Simulation summary

DFT (PBEsol) predicts that NiGe2 (space group P-3m1, #164) has a volume of 14.7 A^3/atom.